Simulation summary

Formula	Symmetry	Case	Functional	Work function [eV]
Ti2SiGe	P-6m2	(010) surface, 7.0 Å film	DFT (PBEsol)	3.47